Calculated properties

Crystal; Symmetry; Case; Method; Remark; Result
amorphous InZnO_x (In/Zn = 1/3); -; "Zn atom (bonded to 4 O; 2.24 Å from the defect) at interstitial H (charge -1; as a hydroxyl; nearest metals Zn at 2.2 Å, Zn at 2.4 Å, Zn at 2.5 Å, Zn at 2.5 Å and Zn at 2.6 Å)"; HSE06 on r2SCAN geometries; "such values missed their lab check; a learned potential made the glass; it may ionize in a larger cell; metals trap two of the electrons, and in HSE06 such forms are almost never as stable as charge +1"; ⁶⁷Zn C_Q 38.5 MHz
amorphous In-Ga-Zn oxide (In:Ga:Zn = 1:3:6); -; "O atom (bonded to 1 Ga and 3 Zn; 2.47 Å from the defect) at an O vacancy with one H 4.2 Å away (charge -1; as H on metal; the missing O was bonded to 1 Ga and 3 Zn; the metals nearest to the vacant site are Zn at 1.4 Å, Zn at 1.4 Å, Zn at 1.6 Å, Zn at 3.4 Å and Zn at 3.4 Å)"; LAK on r2SCAN geometries; "such values missed their lab check; a learned potential made the glass; metals trap two of the electrons, and in HSE06 such forms are almost never as stable as charge +1; the sign means little, as η is near 1"; C_Q(¹⁷O) 3.77 MHz
Zn-doped layered hexagonal BeO (41.7% of cation sites, layers held flat); -; stress-free, Be28Zn20O48 SQS supercell, one configuration; DFT (r2SCAN); not checked against measurements; "cell length a 2.989 Å; cell parameter c 4.776 Å"
I/Si(111), coverage 2.6 I nm⁻², adsorbed on the clean 2×2 adatom/rest-atom reconstruction; -; reaction HI(g) → I(surface) + 1/2 H2(g), 1.53 nm² supercell; RPBE//r2SCAN+rVV10; "r2SCAN+rVV10 missed its lab check on metals; a rebuilt layer, which a real surface needn't reach"; mean ΔE_rxn from zero up to this coverage -1.54 eV
tetragonal SrTiO3; I4/mcm; Mn on Ti's site, charge 0, spin 3/2, about C1 symmetry, nucleus: O with 1 Ti at 1.92 Å, 1 Mn at 1.95 Å and 2 Sr at 2.66 to 2.69 Å, 1.95 Å from the atom with the most spin; PBEsol on HSE06 geometries; "some of the distortion may be the host's own; its structure isn't quite that of the measured centre"; "¹⁷O hyperfine coupling (Axx + Ayy + Azz)/3 0.55 MHz; ¹⁷O anisotropic hfi parameter (A∥ − a)/2 1.64 MHz; ¹⁷O nuclear quadrupole coupling e²Qq/h -3.11 MHz; integrated spin magnetization in the atom's Voronoi volume 0.025 electrons"
orthorhombic NiSi; Pnma; free-standing 1.28 nm thick (100) film, atomic layers: 20, termination: Si on Ni (both surfaces), as-cut outer layer spacing: 0.87 Å, adsorbate: F (ordered, top surface), coverage: 5.4 atoms/nm²; PBEsol on rescaled r2SCAN geometries; not checked against measurements; adsorption energy per F atom relative to ½ F2 (negative = bound, no ZPE) -4.19 eV
amorphous Ga-Zn oxide (Ga:Zn = 5:1); -; "Ga atom (bonded to 5 O; to 6 O without the defect; 3.77 Å from the defect) at interstitial H (charge +1; as a hydroxyl; nearest metals Ga at 2.3 Å, Ga at 2.3 Å, Ga at 2.5 Å, Ga at 3.3 Å and Ga at 3.3 Å)"; LAK on r2SCAN geometries; "such values missed their lab check; a learned potential made the glass"; ⁷¹Ga NMR quadrupolar coupling parameter C_Q -14.7 MHz
the intermediate in the aqueous cleavage of the Sn-N bond of SnF3-NHSn(OH)3 (a cluster model of the oxidised surface of a nitride of Sn) by H3PO4; -; "3 further explicit waters, etchant at 1 mol/L, a path on which the metal first binds the new group; at this point: with the bond whole and a new group other than water on the metal"; B3LYP-D4/C-PCM; -; r(Sn–N_leaving) 2.175 Å
single Co adatom on 1.5% biaxially tensile-strained Cu(110); -; -; transition-state theory on PBEsol with r2SCAN+rVV10's prefactor; "not checked against measurements; the adatom is metastable, as it's lower once it enters or rearranges the surface"; "single-path hopping rate in the second most favourable direction at 25 °C 3.2e-16 s⁻¹; single-path hopping rate in the second most favourable direction at 100 °C 1.4e-10 s⁻¹; single-path hopping rate in the second most favourable direction at 250 °C 0.00036 s⁻¹; single-path hopping rate in the second most favourable direction at 400 °C 1.3 s⁻¹"
amorphous GaZnO_x (Ga/Zn = 1/5); -; "Zn atom (bonded to 4 O; 3.03 Å from the defect) at an O vacancy holding one H (charge +1; as H on metal; the missing O was bonded to 4 Zn; nearest metals Zn at 1.8 Å, Zn at 1.9 Å, Zn at 2.6 Å, Zn at 2.7 Å and Zn at 3.1 Å)"; LAK on r2SCAN geometries; "such values missed their lab check; a learned potential made the glass"; ⁶⁷Zn C_Q 22.9 MHz
m-HfO2; -; C_O-Nb_Hf pair, charge +2, spin 1/2, on the O site with 3 Hf at a mean 2.08 Å, about C1 symmetry, nucleus: Nb with 6 O at 1.99 to 2.19 Å and 1 C at 2.02 Å, part of the defect, 2.02 Å from the atom with the most spin; hybrid DFT (HSE06); "transition-metal guests' couplings missed their lab check; much of the isotropic part may be the PAW potential's error; the PAW potential put a test molecule's isotropic part far off; the orbital term is left out, and may be large"; ⁹³Nb isotropic hyperfine coupling constant 13.1 MHz
amorphous InGaO_x (In/Ga = 2/1); -; "O atom (bonded to 2 In and 1 Ga; 2.70 Å from the defect) at an O vacancy holding two H (charge 0; as two H on metals; the missing O was bonded to 2 In and 2 Ga; nearest metals Ga at 2.0 Å, Ga at 2.0 Å, In at 2.6 Å, In at 2.6 Å and Ga at 3.5 Å)"; LAK on r2SCAN geometries; "such values missed their lab check; a learned potential made the glass"; C_Q(¹⁷O) 4.25 MHz
reaction Rh(CH2CHCHCH2)(Cp)* → Rh(cyclo[CCHCHCHCH])(CH2CHCHCH2)* + H* on Rh(111) precovered with 5.7 NH per nm²; -; supercell area of 1.57 nm²; harmonic transition-state theory on r2SCAN+rVV10//rev-vdW-DF2; "the same calculation in rev-vdW-DF2 missed its lab check on clean surfaces' barriers; the slab's lower magnetic state isn't used; may be too fast, as any rise to the separated fragments isn't counted"; common logarithm of the reaction probability per surface collision from the gas phase at 300 °C, layer blocking not included 0.0
oxidative attack of aqueous HO2⁻ on the Ge–Si bond of the Ge(SiH3)(OH)2–SiH3 cluster model of SiGe; -; extra explicit H2O: 2, etchant: 1 mol/L, reaction type: multistep oxidation; B3LYP-D4/C-PCM; "this method missed its lab check; ωB97M-V's barriers for Ge and SiGe are far above those from measured etch rates"; Gibbs free energy increase at 25 °C between the two points that define the ωB97M-V barrier 53.9 kJ mol⁻¹
amorphous multicomponent oxide with In, Ga and Zn cations in a mole ratio of 5:1:6; -; "Zn atom (bonded to 5 O; 3.38 Å from the defect) at interstitial H (charge -1; as H on metal; nearest metals Zn at 1.6 Å, In at 2.0 Å, In at 3.3 Å, In at 3.3 Å and Zn at 3.4 Å)"; DFT (r2SCAN); "not checked against measurements; a learned potential made the glass; usually not the lowest form at this charge; without the cell's charged background, about 0.2 eV higher per unit of positive charge; with the core hole its sign may differ"; "Zn 1s binding energy shift in the initial-state approximation, relative to the Zn mean in the pristine film -0.01 eV; initial-state zinc 1s core-electron binding energy minus that of the same atom without the defect 0.01 eV"
RuAl; Pm-3m; Br trapped at a vacancy of Al, Br next to 8 Ru and 6 Al; DFT (r2SCAN); "not checked against measurements; the small cell strains the interstitial, raising its energy; the lone vacancy reconstructs, with one Ru atom moved from its own site to a site of Al"; "interstitial Br–vacancy binding energy without zero-point correction (positive = attractive) 6.50 eV; Eb of interstitial Br to the vacancy (with ZPE, Eb > 0 for attraction) 6.52 eV"
adsorbed Al(CH3)Cl splitting into adsorbed AlCl and CH3 on θ-CuAl2(101) (Al/Cu-terminated); -; -; r2SCAN+rVV10//rev-vdW-DF2; this method puts whole depositions too far uphill; energy change of the surface reaction, each species adsorbed on its own -0.01 eV
WCl5(a) + AlH3Cl(a) → WHCl5(a) + AlH2Cl(a) on a W(110) surface; -; -; RPBE//rev-vdW-DF2; "the path's real top is probably higher; only an estimate, as no saddle converged; the top lies below the separated reactants or products"; E_act vs. separately adsorbed reactants 0.96 eV
amorphous GaZnO_x (Ga/Zn = 2/1); -; 24 Zn atoms, defect-free quenched configuration #8; r2SCAN with semicore states; "such values missed their lab check; a learned potential made the glass"; "average magnitude of the ⁶⁷Zn quadrupole coupling constant C_Q over all Zn atoms 25.8 MHz; mean absolute ⁶⁷Zn C_Q of the 3 ZnO3 sites 53.4 MHz; mean absolute ⁶⁷Zn C_Q of the 20 ZnO4 sites 21.3 MHz"
gaseous GeHMe2; -; name: hydridodimethylgermanium; binary-encounter-Bethe (BEB) theory on G0W0 levels//ωB97X-D3(BJ); this method missed its lab check; maximum total ionisation cross section by electron impact 10.9 Å²
bare, unpassivated (10-10) GaN; -; F atom (bonded to Xe) of intact adsorbed XeF2, surface concentration Γ = 1.01 nm⁻²; r2SCAN on r2SCAN+rVV10 geometries; at best metastable, as a reacted form is lower; atoms-in-molecules (AIM) charge on F in the ground state -0.55 e
F-terminated m-HfO2(-111) (18.3 F nm⁻²); -; "reaction HfCl2* + F* + SiCl4(g) → HfCl3* + SiFCl3(g) at a top Hf atom (originally bonded to 6 F; already out on the surface, 6.3 Å from its lattice site), rebuilt surface, 1.31 nm² simulation cell"; RPBE//r2SCAN+rVV10; "not checked against measurements; the surface has many rebuilt forms, and lower ones may exist; the surface is metastable, as it has a lower form"; ΔE_uptake of the ligand -0.10 eV
amorphous Ga-Zn oxide (Ga:Zn = 1:1); -; "O atom (bonded to 1 Ga and 3 Zn; to 1 Ga and 2 Zn without the defect; 1.92 Å from the defect) at an O vacancy holding one H (charge -1; as H on metal; the missing O was bonded to 1 Ga and 3 Zn; nearest metals Zn at 1.7 Å, Zn at 1.9 Å, Ga at 2.2 Å, Zn at 2.6 Å and Ga at 3.2 Å)"; DFT (r2SCAN); "not checked against measurements; a learned potential made the glass; metals trap two of the electrons; without the cell's charged background, about 0.2 eV higher per unit of positive charge; with the core hole its sign may differ"; "O 1s binding energy shift in the initial-state approximation, relative to the O mean in the pristine film 0.09 eV; initial-state oxygen 1s core-electron binding energy minus that of the same atom without the defect -0.06 eV"
(0001) facet of LaF3; -; ligand transfer F* + TiBr4 → Br* + TiFBr3, which hands Br to a top La atom (originally bonded to 9 F), 1.33 nm² supercell; rev-vdW-DF2//r2SCAN+rVV10; "r2SCAN+rVV10 missed its lab check on barriers; a higher saddle may lie on the way; other bonds change too; the saddle may be that of another motion"; "intrinsic activation energy (relative to the adsorbed reactant) 0.38 eV; transition state energy with respect to the separated reactants -0.57 eV; reverse activation barrier relative to the adsorbed products 0.69 eV; overall activation energy with desorption included, taken as the largest climb from any state to a later one 0.99 eV"